| Formula | Space group | Case | Theory | ΔHf [eV atom⁻¹] |
|---|---|---|---|---|
| TaInF3 | P-1 | - | DFT (r2SCAN) | -2.44 |
| W3N5 | Cm | - | DFT (r2SCAN) | -0.42 |
| Mo2NiO7 | P21/c | - | r²SCAN+U+rVV10 | -1.75 |
| InFeO3 | Pna21 | - | DFT (r2SCAN) | -1.70 |
| Al3LuO6 | C2/c | - | DFT (r2SCAN) | -3.43 |
| AgPd4Mn | P4/mmm | - | DFT (PBEsol) | -0.12 |
| CuGe3 | P-3m1 | - | DFT (r2SCAN) | 0.07 |
| Cu2Ge2O5 | R-3m | - | DFT (r2SCAN) | -1.01 |
| VNb2S4 | Pmmn | - | r²SCAN+rVV10 | -1.37 |
| Ga4FeNaO8 | Pm | - | r²SCAN+U | -2.07 |
| RuSnBaO5 | R-3m | - | DFT (r2SCAN) | -1.93 |
| PtLa2Ge2 | I41md | no spin | DFT (r2SCAN) | -1.06 |